Computed values

[an independent-particle absorption spectrum (r2SCAN+U, shifted to HSE06's gap)] fingerite (Cu11V6O26), gap: HSE06, wavelength: 589, thickness: 500: theoretical height of the onset of absorption above the band gap = 0.03 eV, refractive index at 589 nm = 2.28, birefringence at 589 nm = 0.148
[DFT (PBEsol)] LaHg2Bi (Fm-3m): net moment = 0.00 μB per atom
[r2SCAN, with independent particles] Hf2MnZn (P4/mmm): film's extinction coefficient k at 365 nm = 3.06, film's refractive index n at 365 nm = 3.31
[r2SCAN meta-GGA] Rh4Cu (01-12) surface (R-3m): surface energy = 2.33 J/m²